HoNiAl₄ intermetallic (space group Cmcm); r2SCAN (remark: 4f levels left out); theoretical band gap 0.00 eV
baddeleyite-type HfO₂; HSE06 (remark: without LO-TO splitting); highest zone-center phonon 774 cm⁻¹; vs expt.: highest zone-centre phonon 774 cm⁻¹ (monoclinic, highest Raman-active mode, Raman spectroscopy)
sodium rhenium nitride (Na₃ReN₃) (space group P2₁/c), H interstitial defect (Hᵢ); r2SCAN, against HSE06's band edges; defect's donor level, below the conduction-band bottom 1.23 eV; defect's deepest level, from the nearer band edge 1.23 eV; defect's acceptor level, above the valence-band top 1.69 eV
mercury cadmium oxide (HgCd₅O₆) (space group C2/m); r2SCAN; density 8.96 g/cm³; energy above competing phases 40 meV/atom; cohesive energy 2.97 eV/atom
manganese indium aluminum selenide (MnInAlSe₄) (space group I-4); r2SCAN; magnetic moment 0.00 μB per atom
AgMn₈Sr₈Na₇H₄₈(100) surface (space group Cm); r2SCAN (remark: may be polar); surface energy 0.41 J/m²
magnesium zirconium oxide (Mg₂ZrO₄) (space group C2/m); HSE06; theoretical band gap 5.57 eV
Hf₂Mn₃Ir intermetallic (space group R-3m), (11-23) surface; r2SCAN; surface energy 2.17 J/m²